Calculated properties

Within r2SCAN+rVV10, HfO2(210) (polar orthorhombic hafnia type) with a Cd(0001) overlayer (remark: this method failed a lab check: a work of adhesion's change between two substrates) is found to have an ideal work of separation of 0.75 J/m², a metal–substrate work of adhesion W_a (not exceeding 2σ_metal) of 0.75 J/m² and a wetting angle of 51 °.

monoclinic Ta2O5(110) deposited on tetragonal AgGaSe2(101) was studied in r2SCAN+rVV10 with HSE06 band edges, where its valence band step from AgGaSe2 to Ta2O5 equals -2.60 eV and its conduction band step from AgGaSe2 to Ta2O5 equals 0.70 eV.

GaN/Al0.375Ga0.625N grown on In0.3125Al0.6875N(10−10) was studied in HSE06 + SOC (remark: this method failed a lab check: barrier for holes), where its valence band step from Al0.375Ga0.625N to GaN equals 0.215 eV.

MoS2 on GaSe was studied in r2SCAN+rVV10 with HSE06 band edges (remark: this method failed a lab check: barrier for holes), where its valence band step from MoS2 to GaSe equals -0.121 eV.